Within DFT-r2SCAN, a neutral Si monovacancy (site 8 of 15) in monoclinic ordered Ge<sub>0.0625</sub>Si<sub>0.9375</sub> [Cm, #8] (48-atom simulation cell) is found to have a mean outward shift of the defect site's first shell of neighbours of -0.152 Å and a largest shift of a host atom of 0.554 Å.

Within DFT-PBE, a neutral C vacancy in Ga2CO [P3m1] (36-atom cell) is found to have a mean outward shift of the defect site's first shell of neighbours of 0.147 Å and a largest shift of a host atom of 0.436 Å.

Within DFT-PBE, a neutral O monovacancy (site 3 of 4) in tetragonal ordered Ba<sub>0.5</sub>Sr<sub>0.5</sub>TiO<sub>3</sub> [P4mm, #99] (30-atom simulation cell) is found to have a mean outward shift of the defect site's first shell of neighbours of 0.138 Å and a largest shift of a host atom of 0.188 Å.

A neutral Sb-on-Te antisite (next to 3 Ga) in Ge2SbGaTe5 [P3m1] (36-atom cell) was studied in rVV10, where its mean outward shift of the defect site's first shell of neighbours equals 0.149 Å and its largest shift of a host atom equals 0.396 Å.